Relaxed structures from a DFT study of these cases:
- HfCl4 adsorbed on Ge(100)-(2×1), with one H on each dimer atom
- the reaction Ge-H* + HfCl4 → Ge-Cl* + HfHCl3 on Ge(100)-(2×1), with one H on each dimer atom
- the reaction Ge-H* + HfCl4 → Ge-HfCl3* + HCl on Ge(100)-(2×1), with one H on each dimer atom
- the reaction HfCl4 → HfCl3* + Cl* on Ge(100)-(2×1), with one H on each dimer atom

They can include metastable forms and reference structures, such as a clean host or a free molecule. Learned potentials proposed many of the starting structures, and made any amorphous part.

A slab (Cl4Ge56H24Hf), relaxed in r2SCAN+rVV10 with the first 32 atoms held:
85
Lattice="11.3135 0 0 0 11.3135 0 0 0 30" pbc="T T F"
H 3.677 0.848 6.007
H 9.331 0.846 6
H 4.808 1.98 6.007
H 10.467 1.982 6
H 0.846 3.674 6
H 6.505 3.677 6.007
H 1.982 4.811 6
H 7.637 4.808 6.007
H 3.674 6.503 6
H 9.334 6.505 6.007
H 4.811 7.639 6
H 10.465 7.637 6.007
H 0.848 9.334 6.007
H 6.503 9.331 6
H 1.98 10.465 6.007
H 7.639 10.467 6
Ge 2.828 0 6.937
Ge 8.485 0 6.937
Ge 0 2.828 6.937
Ge 5.657 2.828 6.937
Ge 2.828 5.657 6.937
Ge 8.485 5.657 6.937
Ge 0 8.485 6.937
Ge 5.657 8.485 6.937
Ge 1.414 1.414 8.352
Ge 7.071 1.414 8.352
Ge 4.243 4.243 8.352
Ge 9.899 4.243 8.352
Ge 1.414 7.071 8.352
Ge 7.071 7.071 8.352
Ge 4.243 9.899 8.352
Ge 9.899 9.899 8.352
Ge 11.29 0.022 9.759
Ge 2.808 2.849 9.758
Ge 8.506 2.807 9.756
Ge 0.022 5.635 9.758
Ge 5.634 5.68 9.759
Ge 2.85 8.464 9.756
Ge 8.462 8.508 9.758
Ge 5.681 11.29 9.758
Ge 4.245 1.412 11.082
Ge 7.069 4.24 11.082
Ge 9.898 7.072 11.083
Ge 1.416 9.901 11.082
Ge 9.894 1.414 11.253
Ge 1.415 4.242 11.252
Ge 4.242 7.076 11.253
Ge 7.072 9.898 11.257
Ge 5.66 2.823 12.445
Ge 8.484 5.656 12.443
Ge 0.001 8.486 12.444
Ge 2.834 11.31 12.445
Ge 8.479 0.004 12.719
Ge 11.312 2.827 12.708
Ge 2.83 5.658 12.708
Ge 5.652 8.492 12.719
Ge 1.495 1.331 13.99
Ge 6.985 1.496 14.016
Ge 4.325 4.161 13.99
Ge 9.814 4.319 13.998
Ge 7.13 6.974 14.001
Ge 1.338 7.156 13.998
Ge 9.997 9.839 14.001
Ge 4.16 9.985 14.016
Ge 9.034 7.935 15.191
Ge 5.104 0.553 15.265
Ge 3.343 2.313 15.25
Ge 7.957 3.358 15.264
Ge 6.186 5.105 15.265
Ge 10.8 6.171 15.258
Ge 2.299 9.013 15.265
Ge 0.552 10.784 15.264
H 5.447 0.209 16.724
H 2.964 2.692 16.691
H 8.337 3.008 16.71
H 5.804 5.451 16.71
H 11.147 5.824 16.715
H 8.658 8.311 16.67
H 2.649 8.633 16.711
H 0.205 11.165 16.709
Cl 5.737 8.424 17.105
Cl 8.548 11.234 17.108
Hf 7.447 9.522 18.234
Cl 8.832 8.135 19.461
Cl 6.296 10.672 19.869

A slab (Cl4Ge56H24Hf), relaxed in r2SCAN+rVV10 with the first 32 atoms held:
85
Lattice="11.3135 0 0 0 11.3135 0 0 0 30" pbc="T T F"
H 3.677 0.848 6.007
H 9.331 0.846 6
H 4.808 1.98 6.007
H 10.467 1.982 6
H 0.846 3.674 6
H 6.505 3.677 6.007
H 1.982 4.811 6
H 7.637 4.808 6.007
H 3.674 6.503 6
H 9.334 6.505 6.007
H 4.811 7.639 6
H 10.465 7.637 6.007
H 0.848 9.334 6.007
H 6.503 9.331 6
H 1.98 10.465 6.007
H 7.639 10.467 6
Ge 2.828 0 6.937
Ge 8.485 0 6.937
Ge 0 2.828 6.937
Ge 5.657 2.828 6.937
Ge 2.828 5.657 6.937
Ge 8.485 5.657 6.937
Ge 0 8.485 6.937
Ge 5.657 8.485 6.937
Ge 1.414 1.414 8.352
Ge 7.071 1.414 8.352
Ge 4.243 4.243 8.352
Ge 9.899 4.243 8.352
Ge 1.414 7.071 8.352
Ge 7.071 7.071 8.352
Ge 4.243 9.899 8.352
Ge 9.899 9.899 8.352
Ge 11.291 0.022 9.758
Ge 8.506 2.808 9.758
Ge 2.807 2.85 9.756
Ge 0.023 5.634 9.759
Ge 5.633 5.681 9.758
Ge 2.851 8.462 9.758
Ge 8.463 8.506 9.756
Ge 5.679 11.29 9.759
Ge 4.244 1.416 11.083
Ge 7.068 4.245 11.083
Ge 9.897 7.07 11.083
Ge 1.415 9.899 11.083
Ge 9.899 1.415 11.252
Ge 1.419 4.242 11.253
Ge 4.242 7.072 11.257
Ge 7.071 9.895 11.254
Ge 2.829 0.001 12.443
Ge 5.653 2.834 12.445
Ge 8.479 5.66 12.445
Ge 0 8.484 12.444
Ge 0.002 2.83 12.708
Ge 2.835 5.652 12.719
Ge 5.661 8.479 12.719
Ge 8.484 11.312 12.708
Ge 1.5 1.338 13.998
Ge 6.988 1.495 13.991
Ge 4.328 4.161 14.017
Ge 9.818 4.325 13.991
Ge 7.153 6.986 14.017
Ge 1.318 7.131 14.002
Ge 9.976 9.814 13.998
Ge 4.183 9.997 14.001
Ge 2.28 9.035 15.194
Ge 5.128 0.552 15.265
Ge 3.357 2.298 15.266
Ge 7.971 3.343 15.251
Ge 6.21 5.104 15.266
Ge 10.762 6.186 15.265
Ge 9.016 7.957 15.266
Ge 0.514 10.8 15.259
H 5.508 0.207 16.71
H 2.978 2.645 16.713
H 8.349 2.965 16.692
H 5.867 5.447 16.726
H 11.106 5.805 16.711
H 8.669 8.336 16.712
H 2.656 8.659 16.673
H 0.166 11.147 16.715
Cl 2.766 5.734 17.099
Cl 5.581 8.548 17.099
Hf 3.878 7.436 18.228
Cl 2.501 8.814 19.473
Cl 5.039 6.274 19.846

A slab (Cl4Ge56H24Hf), relaxed in r2SCAN+rVV10 with the first 32 atoms held:
85
Lattice="11.3135 0 0 0 11.3135 0 0 0 30" pbc="T T F"
H 3.677 0.848 6.007
H 9.331 0.846 6
H 4.808 1.98 6.007
H 10.467 1.982 6
H 0.846 3.674 6
H 6.505 3.677 6.007
H 1.982 4.811 6
H 7.637 4.808 6.007
H 3.674 6.503 6
H 9.334 6.505 6.007
H 4.811 7.639 6
H 10.465 7.637 6.007
H 0.848 9.334 6.007
H 6.503 9.331 6
H 1.98 10.465 6.007
H 7.639 10.467 6
Ge 2.828 0 6.937
Ge 8.485 0 6.937
Ge 0 2.828 6.937
Ge 5.657 2.828 6.937
Ge 2.828 5.657 6.937
Ge 8.485 5.657 6.937
Ge 0 8.485 6.937
Ge 5.657 8.485 6.937
Ge 1.414 1.414 8.352
Ge 7.071 1.414 8.352
Ge 4.243 4.243 8.352
Ge 9.899 4.243 8.352
Ge 1.414 7.071 8.352
Ge 7.071 7.071 8.352
Ge 4.243 9.899 8.352
Ge 9.899 9.899 8.352
Ge 11.29 0.023 9.758
Ge 8.507 2.807 9.758
Ge 2.806 2.851 9.757
Ge 0.022 5.635 9.757
Ge 5.635 5.679 9.759
Ge 2.851 8.462 9.758
Ge 8.463 8.507 9.758
Ge 5.679 11.291 9.757
Ge 4.242 1.414 11.081
Ge 7.071 4.242 11.086
Ge 9.9 7.071 11.082
Ge 1.414 9.899 11.081
Ge 9.898 1.415 11.255
Ge 1.414 4.243 11.253
Ge 4.243 7.07 11.255
Ge 7.071 9.9 11.254
Ge 2.828 -0.001 12.441
Ge 5.655 2.826 12.446
Ge 8.487 5.659 12.445
Ge 0.001 8.486 12.442
Ge 8.484 0 12.714
Ge 0 2.829 12.714
Ge 2.828 5.656 12.714
Ge 5.657 8.486 12.714
Ge 1.497 1.331 13.999
Ge 6.984 1.495 14.005
Ge 4.323 4.156 14.004
Ge 9.819 4.329 14.004
Ge 7.157 6.991 14.003
Ge 1.33 7.155 14
Ge 9.983 9.816 13.999
Ge 4.159 9.983 14
Ge 5.122 0.528 15.266
Ge 3.356 2.294 15.265
Ge 7.955 3.359 15.258
Ge 6.184 5.129 15.257
Ge 10.785 6.191 15.266
Ge 9.019 7.957 15.265
Ge 2.297 9.017 15.259
Ge 0.532 10.782 15.258
H 5.498 0.135 16.704
H 2.962 2.671 16.703
H 8.361 2.955 16.687
H 5.779 5.535 16.685
H 11.177 5.814 16.704
H 8.641 8.351 16.702
H 2.675 8.639 16.701
H 0.153 11.16 16.701
Cl 5.706 2.884 18.476
Cl 8.422 5.609 18.486
Hf 7.093 4.213 19.754
Cl 8.446 2.859 21.026
Cl 5.795 5.5 21.146

A slab (Cl4Ge56H24Hf), relaxed in r2SCAN+rVV10 with the first 32 atoms held:
85
Lattice="11.3135 0 0 0 11.3135 0 0 0 30" pbc="T T F"
H 3.677 0.848 6.007
H 9.331 0.846 6
H 4.808 1.98 6.007
H 10.467 1.982 6
H 0.846 3.674 6
H 6.505 3.677 6.007
H 1.982 4.811 6
H 7.637 4.808 6.007
H 3.674 6.503 6
H 9.334 6.505 6.007
H 4.811 7.639 6
H 10.465 7.637 6.007
H 0.848 9.334 6.007
H 6.503 9.331 6
H 1.98 10.465 6.007
H 7.639 10.467 6
Ge 2.828 0 6.937
Ge 8.485 0 6.937
Ge 0 2.828 6.937
Ge 5.657 2.828 6.937
Ge 2.828 5.657 6.937
Ge 8.485 5.657 6.937
Ge 0 8.485 6.937
Ge 5.657 8.485 6.937
Ge 1.414 1.414 8.352
Ge 7.071 1.414 8.352
Ge 4.243 4.243 8.352
Ge 9.899 4.243 8.352
Ge 1.414 7.071 8.352
Ge 7.071 7.071 8.352
Ge 4.243 9.899 8.352
Ge 9.899 9.899 8.352
Ge 11.292 0.024 9.759
Ge 2.806 2.85 9.756
Ge 8.508 2.807 9.759
Ge 0.021 5.632 9.758
Ge 5.636 5.679 9.76
Ge 2.851 8.464 9.759
Ge 8.463 8.507 9.756
Ge 5.678 11.291 9.758
Ge 4.238 1.411 11.082
Ge 7.074 4.244 11.087
Ge 9.899 7.072 11.08
Ge 1.416 9.903 11.084
Ge 9.902 1.418 11.257
Ge 1.411 4.237 11.253
Ge 4.243 7.071 11.254
Ge 7.072 9.898 11.251
Ge 5.653 2.826 12.44
Ge 0 8.486 12.438
Ge 2.824 0.004 12.453
Ge 8.487 5.663 12.45
Ge 0.007 2.822 12.727
Ge 2.823 5.653 12.706
Ge 5.658 8.489 12.712
Ge 8.494 11.308 12.709
Ge 1.496 1.325 14.029
Ge 6.978 1.473 13.992
Ge 4.313 4.152 13.993
Ge 9.842 4.346 14.009
Ge 7.155 7 14.007
Ge 1.332 7.153 13.989
Ge 9.986 9.813 14
Ge 4.162 9.983 14
Ge 7.922 3.392 15.179
Ge 5.122 0.526 15.273
Ge 3.365 2.297 15.277
Ge 6.153 5.148 15.252
Ge 10.79 6.214 15.275
Ge 9.015 7.965 15.272
Ge 2.305 9.003 15.253
Ge 0.537 10.759 15.271
H 8.272 2.972 16.649
H 5.511 0.143 16.709
H 3.014 2.684 16.72
H 5.785 5.485 16.703
H 11.199 5.859 16.71
H 8.641 8.355 16.71
H 2.683 8.617 16.692
H 0.158 11.087 16.721
Cl 11.145 2.73 17.206
Cl 8.462 5.32 18.401
Hf 9.346 3.181 18.612
Cl 7.832 1.445 18.888
Cl 10.371 3.279 20.675

A slab (Cl4Ge56H24Hf), relaxed in r2SCAN+rVV10 with the first 32 atoms held:
85
Lattice="11.3135 0 0 0 11.3135 0 0 0 30" pbc="T T F"
H 3.677 0.848 6.007
H 9.331 0.846 6
H 4.808 1.98 6.007
H 10.467 1.982 6
H 0.846 3.674 6
H 6.505 3.677 6.007
H 1.982 4.811 6
H 7.637 4.808 6.007
H 3.674 6.503 6
H 9.334 6.505 6.007
H 4.811 7.639 6
H 10.465 7.637 6.007
H 0.848 9.334 6.007
H 6.503 9.331 6
H 1.98 10.465 6.007
H 7.639 10.467 6
Ge 2.828 0 6.937
Ge 8.485 0 6.937
Ge 0 2.828 6.937
Ge 5.657 2.828 6.937
Ge 2.828 5.657 6.937
Ge 8.485 5.657 6.937
Ge 0 8.485 6.937
Ge 5.657 8.485 6.937
Ge 1.414 1.414 8.352
Ge 7.071 1.414 8.352
Ge 4.243 4.243 8.352
Ge 9.899 4.243 8.352
Ge 1.414 7.071 8.352
Ge 7.071 7.071 8.352
Ge 4.243 9.899 8.352
Ge 9.899 9.899 8.352
Ge 11.292 0.022 9.759
Ge 8.507 2.807 9.759
Ge 2.806 2.85 9.757
Ge 0.021 5.635 9.756
Ge 5.636 5.68 9.759
Ge 2.852 8.463 9.758
Ge 8.461 8.506 9.758
Ge 5.678 11.29 9.756
Ge 4.239 1.409 11.08
Ge 7.073 4.245 11.086
Ge 9.899 7.07 11.081
Ge 1.418 9.901 11.083
Ge 9.899 1.415 11.254
Ge 1.413 4.244 11.251
Ge 4.246 7.074 11.257
Ge 7.066 9.896 11.253
Ge 5.655 2.824 12.437
Ge 0.002 8.485 12.437
Ge 8.49 5.658 12.451
Ge 2.832 11.309 12.452
Ge 0.004 2.83 12.712
Ge 2.823 5.665 12.708
Ge 5.65 8.492 12.728
Ge 8.481 11.309 12.704
Ge 1.498 1.335 14
Ge 6.98 1.484 13.99
Ge 4.303 4.149 13.989
Ge 9.828 4.327 14.008
Ge 7.175 7.013 14.011
Ge 1.328 7.158 14
Ge 9.982 9.818 13.987
Ge 4.153 9.982 14.028
Ge 6.219 5.092 15.18
Ge 5.125 0.537 15.274
Ge 3.356 2.296 15.271
Ge 7.976 3.323 15.252
Ge 10.793 6.188 15.272
Ge 9.044 7.964 15.272
Ge 2.273 9.023 15.27
Ge 0.518 10.791 15.252
H 5.515 0.184 16.717
H 2.974 2.688 16.706
H 8.312 2.95 16.702
H 5.793 5.438 16.65
H 11.182 5.814 16.711
H 8.687 8.375 16.706
H 2.602 8.645 16.72
H 0.13 11.168 16.691
Cl 5.554 8.311 17.199
Cl 8.167 5.64 18.374
Hf 6.03 6.522 18.609
Cl 4.304 5.005 18.925
Cl 6.16 7.562 20.663

A slab (Cl4Ge56H24Hf), relaxed in r2SCAN+rVV10 with the first 32 atoms held:
85
Lattice="11.3135 0 0 0 11.3135 0 0 0 30" pbc="T T F"
H 3.677 0.848 6.007
H 9.331 0.846 6
H 4.808 1.98 6.007
H 10.467 1.982 6
H 0.846 3.674 6
H 6.505 3.677 6.007
H 1.982 4.811 6
H 7.637 4.808 6.007
H 3.674 6.503 6
H 9.334 6.505 6.007
H 4.811 7.639 6
H 10.465 7.637 6.007
H 0.848 9.334 6.007
H 6.503 9.331 6
H 1.98 10.465 6.007
H 7.639 10.467 6
Ge 2.828 0 6.937
Ge 8.485 0 6.937
Ge 0 2.828 6.937
Ge 5.657 2.828 6.937
Ge 2.828 5.657 6.937
Ge 8.485 5.657 6.937
Ge 0 8.485 6.937
Ge 5.657 8.485 6.937
Ge 1.414 1.414 8.352
Ge 7.071 1.414 8.352
Ge 4.243 4.243 8.352
Ge 9.899 4.243 8.352
Ge 1.414 7.071 8.352
Ge 7.071 7.071 8.352
Ge 4.243 9.899 8.352
Ge 9.899 9.899 8.352
Ge 11.291 0.021 9.756
Ge 8.507 2.806 9.757
Ge 2.807 2.853 9.758
Ge 0.023 5.636 9.759
Ge 5.634 5.678 9.757
Ge 2.849 8.461 9.758
Ge 8.464 8.507 9.759
Ge 5.679 11.293 9.759
Ge 4.244 1.418 11.083
Ge 7.066 4.239 11.081
Ge 9.902 7.073 11.087
Ge 1.414 9.9 11.08
Ge 9.9 1.413 11.251
Ge 1.417 4.247 11.257
Ge 4.239 7.065 11.253
Ge 7.072 9.899 11.254
Ge 2.828 0.002 12.436
Ge 8.481 5.655 12.438
Ge 5.652 2.832 12.452
Ge 0.001 8.491 12.451
Ge 8.487 0.003 12.712
Ge 0.009 2.823 12.708
Ge 2.835 5.65 12.728
Ge 5.652 8.481 12.704
Ge 1.501 1.328 14
Ge 6.991 1.498 14
Ge 4.325 4.153 14.028
Ge 9.806 4.303 13.99
Ge 7.141 6.981 13.991
Ge 1.356 7.175 14.01
Ge 9.984 9.828 14.007
Ge 4.161 9.982 13.986
Ge 10.749 6.22 15.18
Ge 5.134 0.518 15.251
Ge 3.366 2.273 15.269
Ge 7.951 3.356 15.271
Ge 6.193 5.125 15.275
Ge 8.98 7.976 15.252
Ge 2.306 9.044 15.272
Ge 0.531 10.793 15.272
H 5.511 0.129 16.69
H 2.988 2.601 16.719
H 8.345 2.974 16.706
H 5.84 5.514 16.718
H 11.097 5.799 16.651
H 8.609 8.314 16.701
H 2.718 8.687 16.706
H 0.156 11.182 16.709
Cl 2.659 5.562 17.195
Cl 11.296 8.167 18.377
Hf 0.871 6.032 18.608
Cl 10.673 4.3 18.922
Cl 1.916 6.159 20.66

A slab (Cl3Ge56H23Hf), relaxed in r2SCAN+rVV10 with the first 32 atoms held:
83
Lattice="11.3135 0 0 0 11.3135 0 0 0 30" pbc="T T F"
H 3.677 0.849 6.007
H 9.331 0.846 6
H 4.808 1.98 6.007
H 10.467 1.982 6
H 0.846 3.674 6
H 6.505 3.677 6.007
H 1.982 4.811 6
H 7.637 4.808 6.007
H 3.674 6.503 6
H 9.334 6.505 6.007
H 4.811 7.639 6
H 10.465 7.637 6.007
H 0.849 9.334 6.007
H 6.503 9.331 6
H 1.98 10.465 6.007
H 7.639 10.467 6
Ge 2.828 0 6.937
Ge 8.485 0 6.937
Ge 0 2.828 6.937
Ge 5.657 2.828 6.937
Ge 2.828 5.657 6.937
Ge 8.485 5.657 6.937
Ge 0 8.485 6.937
Ge 5.657 8.485 6.937
Ge 1.414 1.414 8.352
Ge 7.071 1.414 8.352
Ge 4.243 4.243 8.352
Ge 9.899 4.243 8.352
Ge 1.414 7.071 8.352
Ge 7.071 7.071 8.352
Ge 4.243 9.899 8.352
Ge 9.899 9.899 8.352
Ge 11.291 0.021 9.757
Ge 8.507 2.805 9.758
Ge 2.806 2.852 9.758
Ge 0.02 5.636 9.757
Ge 5.634 5.679 9.758
Ge 2.854 8.462 9.756
Ge 8.462 8.508 9.76
Ge 5.679 11.291 9.757
Ge 4.244 1.415 11.081
Ge 7.068 4.241 11.083
Ge 9.9 7.072 11.085
Ge 1.419 9.901 11.078
Ge 9.896 1.41 11.254
Ge 1.412 4.246 11.253
Ge 4.245 7.072 11.256
Ge 7.07 9.901 11.256
Ge 2.828 0.003 12.44
Ge 5.659 2.824 12.446
Ge 8.484 5.655 12.443
Ge 0.012 8.481 12.44
Ge 8.48 0 12.721
Ge 11.31 2.829 12.706
Ge 2.828 5.66 12.713
Ge 5.654 8.493 12.72
Ge 1.493 1.335 13.992
Ge 6.984 1.496 14.015
Ge 4.324 4.161 13.995
Ge 9.805 4.317 13.997
Ge 7.153 6.986 14.002
Ge 1.337 7.16 14.009
Ge 9.985 9.804 13.989
Ge 4.152 9.988 14.005
Ge 10.77 6.188 15.241
Ge 5.11 0.538 15.264
Ge 3.349 2.304 15.254
Ge 7.948 3.362 15.27
Ge 6.181 5.126 15.264
Ge 8.989 7.978 15.307
Ge 2.293 9.027 15.271
Ge 0.524 10.791 15.253
H 5.464 0.165 16.711
H 2.967 2.684 16.695
H 8.333 2.99 16.712
H 5.784 5.502 16.7
H 11.151 5.781 16.678
H 2.683 8.651 16.71
H 0.135 11.191 16.687
Hf 8.961 8.458 17.915
Cl 7.899 10.481 18.202
Cl 11.184 8.548 18.53
Cl 7.814 6.699 18.855

A slab (Cl3Ge56H23Hf), relaxed in r2SCAN+rVV10 with the first 32 atoms held:
83
Lattice="11.3135 0 0 0 11.3135 0 0 0 30" pbc="T T F"
H 3.677 0.848 6.007
H 9.331 0.846 6
H 4.808 1.98 6.007
H 10.467 1.982 6
H 0.846 3.674 6
H 6.505 3.677 6.007
H 1.982 4.811 6
H 7.637 4.808 6.007
H 3.674 6.503 6
H 9.334 6.505 6.007
H 4.811 7.639 6
H 10.465 7.637 6.007
H 0.848 9.334 6.007
H 6.503 9.331 6
H 1.98 10.465 6.007
H 7.639 10.467 6
Ge 2.828 0 6.937
Ge 8.485 0 6.937
Ge 0 2.828 6.937
Ge 5.657 2.828 6.937
Ge 2.828 5.657 6.937
Ge 8.485 5.657 6.937
Ge 0 8.485 6.937
Ge 5.657 8.485 6.937
Ge 1.414 1.414 8.352
Ge 7.071 1.414 8.352
Ge 4.243 4.243 8.352
Ge 9.899 4.243 8.352
Ge 1.414 7.071 8.352
Ge 7.071 7.071 8.352
Ge 4.243 9.899 8.352
Ge 9.899 9.899 8.352
Ge 11.29 0.023 9.759
Ge 2.807 2.85 9.758
Ge 8.507 2.805 9.757
Ge 0.022 5.634 9.755
Ge 5.634 5.679 9.76
Ge 2.853 8.463 9.757
Ge 8.461 8.509 9.758
Ge 5.679 11.291 9.757
Ge 4.244 1.413 11.083
Ge 7.069 4.239 11.082
Ge 9.9 7.07 11.078
Ge 1.419 9.902 11.081
Ge 9.896 1.414 11.257
Ge 1.413 4.244 11.251
Ge 4.243 7.074 11.257
Ge 7.069 9.902 11.255
Ge 2.832 -0.001 12.445
Ge 5.658 2.824 12.446
Ge 8.489 5.654 12.436
Ge 0.005 8.481 12.435
Ge 8.48 0 12.721
Ge 11.312 2.832 12.711
Ge 2.825 5.658 12.711
Ge 5.658 8.491 12.719
Ge 1.493 1.332 13.994
Ge 6.985 1.497 14.015
Ge 4.325 4.163 13.994
Ge 9.811 4.328 14.001
Ge 7.168 6.993 13.99
Ge 1.33 7.159 14.001
Ge 9.979 9.801 13.989
Ge 4.16 9.985 14.012
Ge 6.188 5.132 15.249
Ge 0.527 10.779 15.248
Ge 5.109 0.546 15.267
Ge 3.347 2.309 15.253
Ge 7.95 3.366 15.262
Ge 10.776 6.195 15.262
Ge 9.001 7.97 15.327
Ge 2.294 9.019 15.261
H 5.46 0.189 16.719
H 2.969 2.687 16.695
H 8.331 3.007 16.707
H 5.806 5.494 16.693
H 11.155 5.815 16.704
H 2.656 8.638 16.706
H 0.166 11.16 16.693
Hf 8.083 8.923 17.639
Cl 8.491 11.192 17.58
Cl 5.825 8.456 17.673
Cl 9.243 7.857 19.314
